We ran HSE06-D3(BJ)//r2SCAN+rVV10 on the etch step (*Si)2(*SiCl)SiCl + Cl2(g) → (*Si)(*SiCl)SiCl2 + *SiCl (Cl2 breaking the Si-Si back bond) on Si(100)-(2×1):Cl with one Cl on each dimer atom (A = 1.18 nm² per surface cell) (remark: not checked against measurements) and found that its E_ads before reaction (negative = bound) is -0.16 eV and its reaction energy with the separated reactants as the zero of energy is -1.46 eV.